Calculated properties

RPBE//rev-vdW-DF2 run on the reaction Ru(CH3C(CH)CHC(CH2)CH3)(dmpd)* → Ru(dmpd)* + CH3C(CH)CHC(CH2)CH3* on Ru(10-15), dmpd: 2,4-dimethylpentadienyl (remark: this method puts whole depositions too far uphill) finished: reaction energy (each species adsorbed separately) = -0.64 eV
rev-vdW-DF2 run on surface reaction BHCl_ads → BH_ads + Cl_ads on single-crystal Mo(110) (remark: not checked against measurements) finished: reaction energy (each species adsorbed separately) = -0.81 eV
RPBE//rev-vdW-DF2 run on SiH₂Cl₂(ads) → SiH₂Cl(ads) + Cl(ads) on NbSi₂(10-12) (Si termination, I precoverage 5.2 nm⁻²), cell cross-section 1.53 nm^2 (remark: not checked against measurements; the surface itself rearranges) finished: reaction energy (each species adsorbed separately) = -0.42 eV
HSE06-D3(BJ)//r2SCAN+rVV10 run on amorphous SiO₂ film surface with an areal OH density of 4.1/nm², reaction O-[C6H15Si]* + HfCp(NMe2)3 → O-Hf(C5H5)(NMe2)2* + [C6H15Si]NMe2 (HfCp(NMe2)3 = (cyclopentadienyl)tris(dimethylamido)hafnium) at a full inhibitor layer of butyl(dimethylamino)dimethylsilane (bound by SiMe2(nBu)(NMe2) + H* → SiC6H15* + C2H7N; 2.1 per nm²), less one molecule per cell,, simulation cell cross-section 1.45 nm² (remark: not checked against measurements; one patch of a glass that a learned potential made; the slab has a lower form) finished: reaction energy (from the separated reactants to the adsorbed products) = -0.05 eV
r2SCAN+rVV10//rev-vdW-DF2 run on surface reaction cyclo[CH(O)CHCHCHCH](ads) → Cp(ads) + O(ads) on W(110) (remark: not checked against measurements) finished: reaction energy (each species adsorbed separately) = -1.64 eV
RPBE//rev-vdW-DF2 run on SiH* + * → H* + Si* on Rh(111), with * a surface site (remark: not checked against measurements) finished: reaction energy (each species adsorbed separately) = -0.03 eV
optB88-vdW//r2SCAN+rVV10 run on amorphous HfO₂ film surface with an areal OH density of 6.7/nm², reaction O-H* + Hf(NEtMe)4 → O-Hf(NEtMe)3* + HNEtMe (Hf(NEtMe)4 = tetrakis(ethylmethylamido)hafnium) at a full inhibitor layer of acetylacetone (enol) (bound by Hacac + OH* → C5H7O2* + H2O; 3.3 per nm²), simulation cell cross-section 1.19 nm² (remark: not checked against measurements; a surface atom is drawn up, over an unknown barrier; one patch of a glass that a learned potential made) finished: reaction energy (from the separated reactants to the adsorbed products) = 0.08 eV, reaction energy (from the separated reactants to the separated products) = 0.41 eV